Simulation summary

InGaAl₄N₆ (space group Cm)
functional: PBE+D3
formation energy referenced to the Cm phases of GaAl₂N₃ and InAl₂N₃: 17.56 meV per atom